crystal  symmetry  case  functional  remark  mean bond length between the Zn site and its 10 nearest neighbours [Å]
monoclinic zinc nitride ZnN2  #12  lattice parameters set to HgN2 values  r²SCAN  doubtful  3.571